Computed values

- FeNi4Rh [P6/mmm]: r²SCAN electric field gradient (EFG) Vzz at iron nuclei -3.78 ×10²¹ V/m², iron electric field gradient (EFG) asymmetry parameter 0.00, electric field gradient (EFG) Vzz at nickel nuclei -2.07 ×10²¹ V/m², nickel electric field gradient (EFG) asymmetry parameter 0.00, magnitude of CQ(Ni) 8.11 MHz, highest nuclear quadrupole resonance frequency of nickel 4.05 MHz
- Ce2Ir4GeSi3 [P-4m2]: r²SCAN electric field gradient (EFG) Vzz at germanium nuclei -6.31 ×10²¹ V/m², germanium electric field gradient (EFG) asymmetry parameter 0.00, magnitude of CQ(Ge) 29.9 MHz, highest nuclear quadrupole resonance frequency of germanium 4.99 MHz